Computed values

compound, space group, system, method, remark, result
the gas-phase dissociation SiCl3(hfac)⁺ → SiCl3⁺ + hfac, -, hfac: hexafluoroacetylacetonato, ωB97M-V//ωB97X-D3(BJ), not checked against measurements, dissociation energy D_0 1.94 eV
a-InGaZnO (In:Ga:Zn = 1:4:1), -, "Zn atom (neighbours O at 1.95, 1.97, 2.06 and 2.08 Å; nearest metal Ga at 3.05 Å; 3.1 Å from the defect) at an O vacancy (charge +2; the missing O was bonded to 1 In, 1 Ga and 1 Zn; nearest metals Ga at 2.0 Å, Zn at 2.3 Å, In at 2.8 Å, Ga at 3.1 Å and Zn at 3.1 Å)", LAK on r2SCAN geometries, such values missed their lab check; a learned potential made the glass; includes a lasting rearrangement of the glass, zinc-67 quadrupolar coupling C_Q 23.1 MHz; quadrupolar asymmetry parameter ηQ 0.72
water attack on cluster-modeled Sc2O3 (Sc(OH)F(H2O)-OSc(OH)2(H2O)) with Sc-O bond rupture in aqueous solution, -, "3 extra explicit H2O, pure water, hydrolysis reaction", ωB97M-V/C-PCM//B3LYP-D4, "this method missed its lab check; the metal has fewer neighbors than in many solids, so may react far more easily than its film; the metal may hold too few waters; ωB97M-V's barriers on metals are below measured ones; forms with a further bridge, which can be much lower, were left out", Gibbs free energy barrier at 25 °C (largest rise from the reactants or any preceding minimum) 41.6 kJ mol⁻¹; lg(k/s⁻¹) per bond from Eyring theory in pure H2O at 25 °C 5.5
TaCl5/m-HfO2(001) (clean surface), -, "molecular adsorption, coverage 0.95 nm⁻²", RPBE-D3//r2SCAN+rVV10, "not checked against measurements; the surface is metastable, as it has a lower form; at best metastable, as a reacted form is lower in r2SCAN+rVV10", Ead (negative values indicate attraction to the surface) -2.37 eV
amorphous SiO2 with 4.1 F/nm², -, "etch step (*O)SiF3 + CF3(g) → *O• + SiF3(CF3)(g) (CF3• breaking the last Si-O back bond, from the Si side; once the site has reacted with 1 HF), initial Si site coordination: 3 F at 1.56/1.56/1.57 Å + 1 O at 1.60 Å, A_cell = 1.45 nm²", r2SCAN+rVV10, "this method missed its lab check on barriers; one patch of a glass that a learned potential made; one site of one small amorphous model; semilocal DFT tends to lower or remove radicals' barriers; the surface is metastable, as it has a lower form", "activation barrier relative to the adsorbed state 2.86 eV; TS energy relative to separated reactants 2.48 eV; energy barrier of the back reaction from the adsorbed products 0.16 eV; overall activation energy with desorption included, taken as the largest climb from any state to a later one 3.05 eV"
[In(C6H5N3)2(H2O)4]3+ cation in aqueous media, -, "octahedral, singlet, ligand bound by 2 ring N, protonated at ring N ×2; ligand, in any protonation state: benzotriazole", B3LYP-D4/C-PCM with no outer waters, -, highest harmonic vibrational frequency 3799 cm^-1
tetragonal iridium oxide, P42/mnm, "Mo diffusing by the vacancy mechanism, on the Ir sublattice, in a pair with one Ir vacancy", RPBE on r2SCAN geometries, not checked against measurements, "vacancy–solute binding energy, positive for attraction 1.53 eV"
a shorted capacitor of polar (Pca21) Hf0.5Zr0.5O2 (001) between W(110) electrodes, -, "8 cation planes thick, ordered alloy, bcc W strained to fit the film, abrupt single-domain model, polarization counted from cubic fluorite, with Sc in place of all the outermost cations and 1/2 O removed for each outermost cation at its top interface, polarized toward the top interface, at the interface that the polarization points away from", r2SCAN+rVV10, not checked against measurements; the film became distorted at an interface, Hf(film)–W(electrode) contacts per unit interface area 15.1 per nm²; shortest Hf(film)–W(electrode) distance 2.92 Å; ⟨d⟩ of Hf(film)–W(electrode) contacts 3.50 Å